DFT results

NaPtPuO₆ in P3̄1c; r²SCAN; net spin moment 0.11 μ_B/atom
La₅CoSn in P4/mmm; r²SCAN; net spin moment 0.20 μ_B/atom
AgCd₃Hf₃F₂₀ in P6₃/m; r²SCAN; net spin moment 0.00 μ_B/atom
Mn₃SnGe₂ in P6/mmm; r²SCAN; net spin moment 0.00 μ_B/atom
LaY₃Ni₂ in C2/m; r²SCAN; net spin moment 0.06 μ_B/atom
KNa2RhF8 in P2/m; r²SCAN; net spin moment 0.05 μ_B/atom
CsCaMnBr5 in C2/c; r2SCAN+U+rVV10; net spin moment 0.00 μ_B/atom
Sc₈Zn₂In in C2/m; r²SCAN; net spin moment 0.03 μ_B/atom
SrWF₆ in P1̄; r2SCAN+U; net spin moment 0.00 μ_B/atom
SCOC in I4/mmm; r2SCAN+U; net spin moment 0.00 μ_B/atom
Cs₂RbNp₂O₇ in P1̄; r2SCAN+U; net spin moment 0.00 μ_B/atom
Nb3Co8Pt in P3m1; r²SCAN; net spin moment 1.15 μ_B/atom
Ba₂GdNpO₆ in Fm3̄m; r²SCAN; net spin moment 0.00 μ_B/atom
CsMn₄O₈ in C2/m; r2SCAN+U; net spin moment 0.38 μ_B/atom
Ba₃Ce₂NpN₆ in C2/m; r²SCAN; net spin moment 0.19 μ_B/atom
EuRu₂Si₂ in I4/mmm; r²SCAN; net spin moment 1.40 μ_B/atom